DFT results

PtCoW₂ [I4/mmm] by r²SCAN -> theoretical band gap 0.0 eV
Rb3KAu2Bi2 [Pm] by HSE06 -> theoretical band gap 1.5 eV
VAgTeO₅ [P2₁/c] by HSE06 -> theoretical band gap 3.8 eV
Bi₉Si₆O₂₆ [P1] by HSE06 -> theoretical band gap 1.9 eV